At the r2SCAN+rVV10 level, the band of the C-C stretch of CH bonded to two C and Ru (mixed with the bend of CH bonded to two C and Ru; the higher in wavenumber of 2 such; 2 modes per cell) at the reacting site before the step O-Ru(C5H5)* + H2O + H2O → O-Ru(OH)* + CpH + H2O (earlier: RuCp2 binds at O-H and loses Cp as CpH) on α-cristobalite SiO2(101) with 4.9 single silanols per nm² (1.6 nm² cell) (remark: such values missed their lab check in r2SCAN+rVV10) shows a mean harmonic wavenumber weighted by IR intensity of 1370 1/cm and a harmonic frequency of the deuterated isotopologue (D replacing H) of 1343 1/cm.